compound & space group & case & method & remark & formation energy [eV atom⁻¹] \\
\hline
Hf3Nb2Mo3C4 & P3m1 & - & r²SCAN+SOC & - & -0.26 \\
ordered Cd$_{0.6}$Zn$_{0.4}$S & Cm & - & PET-OMat-S (machine-learned potential) & - & -0.70 \\
PdNbTe$_2$ & P2$_1$/c & 2D slab, 1L & rev-vdW-DF2 & doubtful: it includes the strain energy of another functional's geometry & -0.26 \\
Ir$_2$RuTiO$_8$ & Imm2 & - & MS-PBEl & - & -1.25 \\
IrTa$_3$ & Pm$\bar{3}$n & - & HSE & doubtful: it includes the strain energy of another functional's geometry & -0.62 \\
NbTa$_2$P & Cmcm & - & PET-OMAD-S (machine-learned potential) & - & -0.65 \\
ZrGeSeTe$_3$ & Cmc2$_1$ & 2D slab, 1L & r²SCAN+D3(BJ) & - & -0.62 \\
Ga$_2$Ca$_3$O$_6$ & I4/mmm & - & HSE & - & -2.50 \\
Ti$_2$NbSiC$_4$ & Pm & - & r²SCAN+SOC & doubtful: it includes the strain energy of another functional's geometry & -0.22 \\
SnTiZr$_2$Te$_8$ & P2/m & - & r²SCAN+D3(BJ) & - & -0.74 \\
Ba$_3$SiS$_3$O$_2$ & Cmm2 & - & SevenNet-0+D3(BJ) (machine-learned potential) & - & -2.28 \\
InSbTe$_2$ & P2$_1$/m & - & HSE & doubtful: it includes the strain energy of another functional's geometry & -0.14 \\
Co$_4$CaSrN$_4$ & I422 & - & HSE & - & 0.02 \\
PbLiNaGeCl$_6$ & R3 & - & rVV10 & doubtful: it includes the strain energy of another functional's geometry & -1.50 \\
TiCuGe & Pnma & - & PET-MAD-S 1.6 (machine-learned potential) & - & -0.48 \\
W3SeO12 & C2 & - & GGA-PBEsol & - & -1.66 \\